First-principles data

Crystal, Space group, Case, Theory, Remark, Energy of substitution [eV]
monoclinic B6As5Sb, "Pm, monoclinic", "substitutional Si impurity at the B site (site 6 of 6), 1 of 24 replaced", r2SCAN+D4, doubtful: it includes the strain energy of another functional's geometry, 1.9
ilmenite-type CuVO3, "R-3, rhombohedral", "substitutional Ir impurity at the vanadium site, 1 of 8 replaced", r²SCAN, -, 6.5
A15 V3Ir, "Pm-3n, cubic", "substitutional As impurity at the Ir site, 1 of 8 replaced", r2SCAN+SOC, doubtful: it includes the strain energy of another functional's geometry, 0.6
β-Sr2SiO4, P21/c, "Rb substituting for Sr (8-fold site), 1 in 8", HSE, doubtful: it includes the strain energy of another functional's geometry, 6.0
In3Al2PSb4, R3m, "Ge substituting for Sb (site 2 of 4), 1 in 16", HSE, -, 0.9
cubic Ti3Ni, "Pm-3n, cubic", "substitutional Zn impurity at the Ni site, 1 of 8 replaced", HSE, -, 0.1
rhombohedral Ca3Pt8In, "R3m, rhombohedral", "substitutional Sn impurity at the In site, 1 of 4 replaced", PET-OMAD-S (machine-learned potential), -, 0.2
hexagonal indium nitride, -, "substitutional Sb impurity at the N site, 1 of 18 replaced", HSE, doubtful: it includes the strain energy of another functional's geometry, 2.8
trigonal Hf2ZrSnSe8, "P3m1, trigonal", "substitutional Sb impurity at the Se site (site 2 of 8), 1 of 24 replaced", r2SCAN+rVV10, doubtful, 2.7
tetragonal ScPd6Sb, "P4/mmm, tetragonal", "substitutional Ga impurity at the Sb site, 1 of 4 replaced", r²SCAN, -, -0.5
trigonal Zr8Al4CN3, "P-3m1, trigonal", "substitutional F impurity at the N site (site 2 of 2), 1 of 9 replaced", r2SCAN+D3(BJ)-ATM, -, 1.1
hexagonal WTi2C2Si, "P63/mmc, hexagonal", "substitutional Bi impurity at the Si site, 1 of 8 replaced", HSE, -, 1.7
tetragonal Ba3Sn2O7, "I4/mmm, tetragonal", "substitutional Fe impurity at the Sn site, 1 of 4 replaced", AM05, doubtful: it includes the strain energy of another functional's geometry, 1.4
Mg4LaY, F-43m, "Ca substituting for Y, 1 in 8", GGA-PBEsol, -, -0.1
rhombohedral Hf6O, "R-3, rhombohedral", "substitutional vanadium impurity at the Hf site, 1 of 24 replaced", HSE, doubtful: it includes the strain energy of another functional's geometry, 1.3
rhombohedral Mg2ScWO6, "R3, rhombohedral", "substitutional Sr impurity at the Mg site (site 2 of 2), 1 of 8 replaced", r2SCAN+D3(BJ)-ATM+SOC, doubtful: it includes the strain energy of another functional's geometry, 0.5
orthorhombic CuTa2O6 (copper(II) tantalate), "Immm, orthorhombic", "substitutional Ag impurity at the Cu site (site 2 of 2), 1 of 4 replaced", r²SCAN, -, 1.4
hexagonal Ti4C2SbP, "P-6m2, hexagonal", "substitutional Ge impurity at the Sb site, 1 of 4 replaced", r²SCAN, -, -0.6
hexagonal Ti10Ge3Si3, "P-62m, hexagonal", "substitutional Al impurity at the Si site, 1 of 6 replaced", GGA-PBEsol, -, 1.5
tetragonal Y2RuNi3Si4, "P-4m2, tetragonal", "substitutional Ag impurity at the Ni site (4-fold site), 1 of 12 replaced", GGA-PBEsol, -, 1.3
MgAu5Ag2, C2/m, "Zn substituting for Mg, 1 in 4", GGA-PBEsol, -, 1.1
monoclinic KCu2NbSe4, "Pm, monoclinic", "substitutional Cd impurity at the Cu site (site 2 of 2), 1 of 8 replaced", PET-OMat-S (machine-learned potential), -, 0.4
orthorhombic YAgZrS4, "Imma, orthorhombic", "substitutional Cl impurity at the S site (next to 1 Ag, 2 Y and 1 Zr), 1 of 16 replaced", r²SCAN, -, -0.3
Zr2IrCo, P4/mmm, "Sc substituting for Zr, 1 in 16", HSE, not the ground state, -0.3
rhombohedral MoAl5, "R-3c, rhombohedral", "substitutional In impurity at the Mo site, 1 of 8 replaced", GGA-PBEsol, -, 3.6
rhombohedral Ni3Si4, "R-3m, rhombohedral", "substitutional Ge impurity at the Si site (6-fold site), 1 of 16 replaced", GGA-PBEsol, -, 0.3
β′-molybdenum trioxide, -, "substitutional Ni impurity at the Mo site (site 1 of 2), 1 of 8 replaced", GGA-PBEsol, -, 9.7
tetragonal MgCd5Te6, "P-4m2, tetragonal", "substitutional I impurity at the Te site (site 1 of 3), 1 of 12 replaced", HSE, -, 1.3
rhombohedral Pd3AuSb8, "R-3, rhombohedral", "substitutional In impurity at the Sb site (next to 1 Au, 2 Pd and 1 Sb), 1 of 16 replaced", PET-MAD-S 1.6 (machine-learned potential), -, 0.0
orthorhombic In3Ga2As2Sb3, "F222, orthorhombic", "substitutional Zn impurity at the In site (next to 4 As), 1 of 9 replaced", GGA-PBEsol, -, 0.4
orthorhombic ZrSe2 (zirconium diselenide), "Pca21, orthorhombic", "substitutional S impurity at the Se site (4-fold site), 1 of 16 replaced", r²SCAN, -, -0.4
Hf2Ti6C5, Cm, "Mo substituting for Hf (4-fold site), 1 in 4", GGA-PBEsol, -, 0.5